Simulation summary

crystal	symmetry	case	theory	remark	result
GaAlP2	I-42d	-	GGA-PBEsol	-	cell volume per atom 20.3 Å³/atom
hexagonal MoP	-	-	TM	-	near-Fermi-level density of states (DOS, window half-width ≈ 0.4 eV) 0.400 states/eV per atom
strontium lead telluride (SrPb₅Te₆)	C2/m, no. 12	using the SrSn₅Te₆ cell parameters	GGA-PBEsol	-	calculated band gap 0.91 eV
CaRu2Ga3	P6/mmm	-	MS2	-	near-Fermi-level density of states (DOS, window half-width ≈ 0.2 eV) 0.801 states/eV per atom
Ga2SbTe4	I4/m	-	GGA-PBEsol	-	cell volume per atom 29.8 Å³/atom
BeZnGe2As4	I-4	-1% uniaxial strain along [110]	HSE	-	strain averaged over the two transverse directions 0.204 %
Cd₃Se₂Te₂Zn	Cmm2, no. 35	-	GGA-PBEsol	-	m_h* (harmonic average over directions) 0.146 m0; G_H 16.66 GPa; Hill Young's modulus E_H 44.85 GPa; Poisson's ratio (Hill) 0.346; polycrystalline P-wave velocity 3.507 km s⁻¹
magnesium silver chloride (MgAgCl₃)	R3̄, no. 148	-	DD-RSH-CAM	-	calculated band gap 6.35 eV
magnesium silicide (MgSi₅)	P6̄m2, no. 187	-	GGA-PBEsol	-	heat of formation 0.34 eV/atom
intermetallic Y₃LuGa₄	Cm, no. 8	-	GGA-PBEsol	-	heat of formation -0.68 eV/atom
potassium chloride (KCl₂)	I4/mmm, no. 139	-	HLE16	-	mean clamped-ion dielectric constant 2.597; isotropically averaged refractive index n(λ → ∞) 1.611; linear birefringence (e-ray index minus o-ray index) 0.674
ordered Sn₀.₁₂₅Ge₀.₆₂₅Si₀.₂₅	P3m1, no. 156	-	DFT-LDA	-	near-Fermi-level density of states (DOS, window half-width ≈ 0.2 eV) 0.083 states/eV per atom
NaAlHfO4	I-4	-	MACE-MPA-0 (machine-learned potential)	without LO-TO splitting	highest Γ-point phonon frequency 805 cm⁻¹
perovskite GdO₃Sc	-	-1% strain applied along the [001] axis	rigid-ion Morse (force field)	-	minimum optical phonon frequency ω_min at the Γ point (imaginary modes negative) 68.97 cm⁻¹
O₄SiTi	F4̄3m, no. 216	-1.5% (001) biaxial strain	WC	-	cell volume per atom 20.6 Å³/atom
molybdenum arsenide (MoAs₂)	C2/m, no. 12	+1.5% strain applied along the [001] axis	r²SCAN	-	distance from Mo to its farthest first-shell neighbor 3.312 Å; strain averaged over the two transverse directions -0.405 %
intermetallic Mg₂PtPd	Cmmm, no. 65	-	r²SCAN	-	cell volume per atom 15.5 Å³/atom
barium strontium zinc arsenide (BaSrZnAs₂)	Cmc2₁, no. 36	using the BaSrZnP₂ cell parameters	B1WC	-	calculated band gap 1.21 eV
intermetallic ZrRuFeSn	F4̄3m, no. 216	+2.4% strain applied along the [110] axis	MACE-MPA-0 (machine-learned potential)	-	minimum optical phonon frequency ω_min at the Γ point (imaginary modes negative) 171.3 cm⁻¹
intermetallic TiAl₂	Cmmm, no. 65	under biaxial strain of -3% in the (100) plane, other dimensions fixed	GGA-PBEsol	-	minimum optical phonon frequency ω_min at the Γ point (imaginary modes negative) 229.6 cm⁻¹
intermetallic ScRhAgAu	Pmmm, no. 47	-	r2SCAN+SOC	-	near-Fermi-level density of states (DOS, window half-width ≈ 0.2 eV) 0.132 states/eV per atom
intermetallic Mo₂Ru	Fd3̄m, no. 227	-	HSE12s	-	calculated band gap 0.00 eV
Cs3Li2I5	Imm2	-	GGA-PBEsol	-	incompressibility 13 GPa
Cd3Te2Se	Cm	-	DFT-LDA	doubtful: it includes the strain energy of another functional's geometry	heat of formation -0.39 eV/atom
intermetallic WRu₂Ga	Fm3̄m, no. 225	-	revTPSS	-	near-Fermi-level density of states (DOS, window half-width ≈ 0.2 eV) 1.268 states/eV per atom; mean Fermi speed 2.243 10⁵ m/s
Cd5HgS4Se2	P-3m1	-	HSE	-	cell volume per atom 21.3 Å³/atom
intermetallic ZrRhPt	P6₃/mmc, no. 194	-	OFR2	-	cell volume per atom 16.3 Å³/atom
Ca3Be2Cu2As4	P-3m1	-	GGA-PBEsol	without LO-TO splitting	highest Γ-point phonon frequency 461 cm⁻¹
cesium vanadium sulfide (CsVS₃)	C222₁, no. 20	-	r²SCAN	-	heat of formation -1.18 eV/atom
Cs4Na2AsP	P-6m2	-	PBEsol+D3(BJ)	-	effective mass of electrons 0.15 m0
C₂PSiW₄	P6̄m2, no. 187	using the Nb₄SiC₂P cell parameters	HSE	-	calculated band gap 0.00 eV
yttrium cobalt phosphide (YCoP₂)	I4̄m2, no. 119	-	RPA@r2SCAN	doubtful: it includes the strain energy of another functional's geometry	heat of formation -0.96 eV/atom